Computed values

We ran GGA-PBE on magnesium titanium trioxide (I4/mcm) (under 2 GPa pressure) and found that its a is 5.291 Å, its length of lattice vector c is 7.524 Å, its D_calc is 3.790 g cm⁻³, its average nearest-neighbor distance is 1.992 Å, its shortest O–neighbor distance in the first coordination shell is 1.881 Å and its longest O–X distance (X = first-shell neighbor) is 1.970 Å. Experiment gives MgTiO3 (rhombohedral, R-3) at ambient pressure a density of 3.84 g/cm³. When a sheet of CdBrI (+1.6% biaxial strain in its plane) is calculated with PBE0@PBE (remark: doubtful), the IP is 7.60 eV. We ran GGA-PBEsol on Ga2In2N3As (Pmm2) and found that its average volume per atom is 15.8 Å^3/atom. We ran AIREBO (force field) on cubic diamond (carbon) (+3% (001) biaxial strain, out-of-plane dimension fixed) (remark: without LO-TO splitting) and found that its highest optical phonon frequency at Γ is 1541 cm-1. As measured, unstrained C (diamond, Fd-3m) has a highest zone-centre phonon of 1332 cm⁻¹ (single crystal, T2g, Raman). When Pb2SiC (P-6m2) is calculated with r2SCAN+rVV10, the D_calc is 6.823 g cm⁻³, the average nearest-neighbor distance is 2.408 Å, the a is 4.170 Å and the mean distance between the lead site and the 3 closest atoms is 2.408 Å. We ran GGA-PBEsol on InNaGeF6 (F-43m) and found that its average volume per atom is 15.7 Å^3/atom. We ran DFT-LDA on CuCo (P-6m2) and found that its formation enthalpy is 0.16 eV/atom. When InGaCu2O4 (P-3m1) is calculated with SevenNet-0 (machine-learned potential), the average volume per atom is 12.8 Å^3/atom.